Computed values

Crystal, Symmetry, System, Functional, Result
GeH3Cl, "Cmc2_1, no. 36", -, HSE06+D3, cell volume per atom 15.8 A^3/atom
half-Heusler LiGaSi, -, -, DFT-r2SCAN, bulk modulus B 65 GPa
VRu3C, "Pm-3m, no. 221", -, DFT-r2SCAN, computed band-gap energy 0.00 eV
Cu3O4, "Fd-3m, no. 227", -, DFT-PBE, formation enthalpy -0.42 eV atom⁻¹
NbCuSn, "P6_3/mmc, no. 194", spin-unpolarized, DFT-r2SCAN, D_calc 8.95 g/cm^3; E_coh 4.51 eV atom⁻¹; total DOS at the Fermi energy 1.00 per eV per atom
Ca2AuBi, "Cmcm, no. 63", -, DFT-r2SCAN, computed band-gap energy 0.00 eV
CeIBr2, "Cmcm, no. 63", -, r²SCAN+U, elastic shear modulus 9 GPa; Young's modulus E 23 GPa
Ba2FeMoO6, "I4/mmm, no. 139", -, r²SCAN+U, computed Eg^dir 0.96 eV
Ag2TeS3, Cc, -, DFT-PBE, net magnetization 0.00 μB per atom
UBr2Cl, "P2_1/m, no. 11", -, r²SCAN+rVV10, elastic shear modulus 19 GPa; Young's modulus E 49 GPa
Ra2CaI6, P-62m, -, r²SCAN+rVV10, formation enthalpy -1.96 eV atom⁻¹
YNi2P2, I4/mmm, -, DFT-r2SCAN, elastic shear modulus 92 GPa; Young's modulus E 230 GPa
Pa2VO6, "C2/c, no. 15", -, r²SCAN+rVV10, formation enthalpy -3.59 eV atom⁻¹
double perovskite Ba2MnReO6, -, transition: Curie, r²SCAN linear response, Weiss temperature from linear-response exchange parameters 292 K; linear-response magnon bandwidth W 47 meV
TaMnFe, "Imma, no. 74", "double counting: fixed, kelvin: 600", PBEsol+DMFT at 600 K with a fixed double counting, magnetic-ion PDOS normalized to the total DOS at the poorer DMFT gap edge (0 when the gap is absent or determined by a wide band) 0.0 %
CaCu2S2, P-3m1, -, DFT-r2SCAN, cell volume per atom 17.1 A^3/atom